DFT results

tetragonal CuLaOS (P4/nmm), N substitutional on O, in the growth environment that most promotes this defect by r2SCAN with HSE06 band edges => formation energy with Fermi level at valence band top (charge +1) 4.00 eV, formation energy with Fermi level at valence band top (charge 0) 3.62 eV, formation energy with Fermi level at valence band top (charge -1) 3.66 eV
titanite-type AlCaSiO4F, Co substitutional on Al, in the growth environment that most promotes this defect by r2SCAN with HSE06 band edges (remark: further charges may be stable) => formation energy with Fermi level at valence band top (charge +1) 0.17 eV, formation energy with Fermi level at valence band top (charge 0) 1.27 eV, formation energy with Fermi level at valence band top (charge -1) 4.26 eV, formation energy with Fermi level at valence band top (charge -2) 10.61 eV